Crystal & Space group & System & Functional & Remark & Result \\
\hline
Pb5Ti4O13 & Pmmn & - & r2SCAN+rVV10 & - & fraction of the Wulff shape covered by the predominant {hkl} family 49 %; sphericity of the equilibrium crystal shape 0.82 \\
Ga9 Ni2 Sc3 & No. 71 & - & r²SCAN & - & crystallographic density D$_{x}$ 6.54 g/cc; energy relative to the most stable decomposition products 28 meV per atom; cohesive energy of the solid 3.89 eV per atom; D(E$_{F}$) 0.34 per eV per atom \\
Bi1 K1 Pb2 Se4 & No. 166 & - & r²SCAN & - & crystallographic density D$_{x}$ 6.66 g/cc; energy relative to the most stable decomposition products 5 meV per atom; cohesive energy of the solid 3.15 eV per atom \\
C5 Hf1 Mo3 Sc1 & No. 186 & (10$\bar{1}$1) surface & r²SCAN & - & surface energy γ 2.63 J m-2 \\
Sr2HoOsO6 & I4/m & (121) surface & r²SCAN & may be polar & surface energy γ 1.50 J m-2 \\
Hf1 Si2 Ta3 & No. 42 & (113) surface & r²SCAN & - & surface energy γ 2.62 J m-2 \\
Ba2BiNbO6 & R-3 & (0001) surface & r²SCAN & - & surface energy γ 0.64 J m-2 \\
Na6 S5 Se1 & No. 157 & - & HSE & - & computed min. direct gap 2.59 eV; computed band gap with SOC 1.59 eV \\
Zn3BeAl8O16 & P-4m2 & - & r²SCAN & - & average volume per atom 9.1 A^3/atom \\
Li3Ni2Ga3 & R-3m & (0001) surface, no spin & r²SCAN & - & WF 3.05 eV \\
Ga1 H1 O2 & No. 186 & (10$\bar{1}$0) surface & r2SCAN+rVV10 & the crystal distorts in a learned potential & χ (semilocal DFT) 3.27 eV; semi-local DFT ionization potential (IP) 7.49 eV \\
Al3 Cu1 P2 Se2 & No. 26 & - & HSE & - & computed VBM–CBM gap 2.09 eV \\
F1 Ni2 O11 Re3 Ru1 & No. 8 & - & r²SCAN & - & bulk modulus 231 GPa \\
Cs2 O12 Sr2 W3 & No. 198 & no spin & r²SCAN & - & crystallographic density D$_{x}$ 4.60 g/cc; cohesive energy of the solid 5.96 eV per atom \\
garnet-type Na$_{3}$Ga$_{3}$Te$_{2}$O$_{12}$ & - & - & HSE & - & computed min. direct gap 4.00 eV \\
B2 K1 O6 Ta1 & No. 205 & - & HSE & - & computed min. direct gap 5.36 eV \\
Cs2BaSiO4 & Cmce & - & r²SCAN & - & bulk modulus 44 GPa \\
N3 W1 Y1 & No. 15 & - & r²SCAN & - & computed VBM–CBM gap 2.71 eV \\
C1 Th2 & No. 164 & - & r²SCAN & - & computed VBM–CBM gap 0.00 eV \\
Al2 B6 Fe3 Ni18 & No. 166 & (0001) surface & r²SCAN & - & r2SCAN energy change on adsorption of H$_{2}$O without dissociation -0.64 eV \\
C1 Nb3 Si3 W2 & No. 123 & - & r2SCAN+rVV10 & - & ΔH$_{f}$ -0.12 eV per atom \\
MnNiSn & Cmcm & - & r²SCAN & - & net spin moment 0.00 μ_B/atom \\
Al1 Sc2 Se4 Si1 & No. 164 & - & HSE & - & computed VBM–CBM gap 0.96 eV \\
Al5 As1 O10 & No. 10 & - & HSE & - & computed VBM–CBM gap 5.33 eV \\
Al1 As8 Cs8 Ga3 Li4 & No. 5 & (100) surface & HSE06, as a correction to r2SCAN+rVV10 & - & ionization energy (HSE06) 1.42 eV; HSE06 electron affinity of the most stable surface -0.09 eV \\
Ge1 Se1 Te1 & No. 33 & - & HSE & - & computed min. direct gap 1.55 eV; computed band gap with SOC 1.29 eV \\
C8 Ti9 & No. 148 & - & r²SCAN & - & ΔH$_{f}$ -1.00 eV per atom \\
Fe2Al2Ge & C2/m & (110) surface & r²SCAN & - & WF 4.48 eV \\
Gd8 O32 Rh1 Ta7 & No. 5 & - & r²SCAN & the magnetic order is undecided & net spin moment 0.54 μ_B/atom \\
BaMn3(P2O7)2 & P21/c & - & r2SCAN+U & - & ΔH$_{f}$ -2.63 eV per atom \\
Au3 Cu1 Hf8 & No. 123 & (001) surface & r²SCAN & - & WF 4.45 eV \\
Os3Zn2B2 & P63/mmc & - & r²SCAN & - & bulk modulus 228 GPa \\